First-principles data

compound	symmetry	system	theory	remark	result
Y2InBiO7	Ama2	-	PBEsol	-	static permittivity 20.7
Ti2NbFe2Pd	I4/mmm	-	PBEsol	-	longitudinal speed of sound in a polycrystal 6.147 km/s; transverse speed of sound in a polycrystal 3.134 km/s; elastic Debye temperature 437.1 K
TiCo3Zn2	P4/mmm	-	PET-OMat-S (machine-learned potential)	-	energy of formation -0.20 eV per atom
Be5MgS4Te2	P3m1	-	r2SCAN	-	bulk modulus 72 GPa
NbNiCuIn	F-43m	-	LDA	-	density of states within about 0.2 eV of the Fermi level 0.551 states/eV per atom; mean Fermi velocity 3.733 10⁵ m/s
Cd3BAsO3	P63/mmc	-	PBEsol	-	volume 14.8 Å³ per atom
In3Ga4P7	R3m	-	PBEsol	doubtful	mean electronic relative permittivity 11.20; mean lattice thermal conductivity at 300 K 32.18 W/(m K); lattice thermal conductivity across the c axis at 300 K 36.16 W/(m K); lattice thermal conductivity along the c axis at 300 K 24.20 W/(m K); mean lattice thermal conductivity at 300 K with a single isotope of each element 33.12 W/(m K); long-wavelength refractive index (mean over directions) 3.346
Ti2VAu	P42/mmc	-	r2SCAN+SOC	-	volume 15.5 Å³ per atom
ordered Hf0.5Zr0.5S2	P-3m1	+2.25% isotropic strain within the (0001) plane	r2SCAN+D3(BJ)	-	strain normal to the (0001) plane -1.039 %
MgCdHgTe3	Cm	-	rev-vdW-DF2	-	computed smallest direct gap 0.580 eV
LiO8	Cm	-	BEEF-vdW	-	density of states within about 0.2 eV of the Fermi level 0.406 states/eV per atom
cobalt thiogallate	I-4	-	PBEsol	without LO-TO splitting	top optical phonon 358 cm⁻¹